We ran DFT-LDA on Ru3Ag2Cu2 [I4mm] and found that its density of states within about 0.2 eV of the Fermi level is 0.991 states/eV per atom.